Simulation summary

SevenNet-0 (machine-learned potential) run on tetragonal SrSnO3 [I4/mcm] finished: enthalpy of formation = -2.25 eV/atom
DFT (LDA) run on Mo3SnS8 [No. 25] (remark: doubtful: it includes the strain energy of another functional's geometry) finished: enthalpy of formation = -0.72 eV/atom
PET-MAD-S 1.6 (machine-learned potential) run on AlB2-type BaGa2 finished: enthalpy of formation = -0.59 eV/atom
DFT-PBE run on LiH2N [No. 138] (remark: doubtful: it includes the strain energy of another functional's geometry) finished: enthalpy of formation = -0.45 eV/atom [expt.: LiH2N (tetragonal, I-4): formation enthalpy = -182 kJ/mol (298 K)]
DFT-PBE run on Al8P3As2Sb3 [No. 156] finished: enthalpy of formation = -0.35 eV/atom
MACE-MPA-0 (machine-learned potential) run on Ni2Ga3 [No. 164] finished: enthalpy of formation = -0.41 eV/atom
MACE-MPA-0 (machine-learned potential) run on PdCo3GeSi [No. 51] finished: enthalpy of formation = -0.24 eV/atom
DFT-PBEsol run on ordered Ge0.5Si0.5O2 [No. 186] (remark: doubtful: it includes the strain energy of another functional's geometry) finished: enthalpy of formation = -2.10 eV/atom